{"compound": "Li6NCl3", "space_group": "#164", "method": "r2SCAN meta-GGA", "electron effective mass [m_e]": 0.48}
{"compound": "Y3ScO", "space_group": "R-3m", "method": "r2SCAN meta-GGA", "a [Å]": 6.895, "lattice parameter c [Å]": 8.447}
{"compound": "NbMo2Pt2Si6", "space_group": "Cm", "method": "PET-OMAD-S (machine-learned potential)", "formation energy per atom [eV atom⁻¹]": -0.46}
{"compound": "PtPd3", "space_group": "P-6m2", "method": "HSE12s", "density of states N(E) averaged over approximately EF ± 0.4 eV [states/eV per atom]": 1.244}